Calculated properties

SOGGA11 predicts that Ta4RhSn (I422) has a volume per atom of 18.8 Å³/atom.
GGA-PBEsol gives CrCuAl (I4mm, #107) (remark: not the ground state; doubtful) a calculated band gap of 0.00 eV.
SevenNet-0 (machine-learned potential) predicts that La2Pd4GeSb3 (P-4m2, #115) has an elastic stiffness c44 of 20.10 GPa, a Poisson's ratio (Hill) of 0.415, a polycrystalline P-wave velocity of 3.801 km s⁻¹, a transverse sound velocity v_t of the polycrystalline aggregate of 1.450 km s⁻¹ and an elastic Debye temperature θ_D of 173.7 K.
MACE-MPA-0 (machine-learned potential) gives MnFe2Pt2Co5 (P4/mmm, #123) a volume per atom of 12.4 Å³/atom.
MACE-MPA-0 (machine-learned potential) predicts that BaLiNiF6 (C2, #5) (remark: doubtful) has a K_0 of 45 GPa.
GW (G0W0@r²SCAN) gives ZnSnO2 (Imma, #74) a calculated band gap of 2.29 eV.
GGA-PBEsol predicts that VMnFe (P4/nmm) has a density of 7.924 g/cc, a mean nearest-neighbor separation of 2.437 Å, a unit-cell parameter a of 2.836 Å, a cell parameter along the c axis of 8.425 Å and an average Mn-site bond length (8 nearest neighbors) of 2.456 Å.
GGA-PBEsol predicts that CdHgZn2Te4 (Pm) (+1.2% biaxial strain in the (001) plane) has a volume per atom of 31.5 Å³/atom.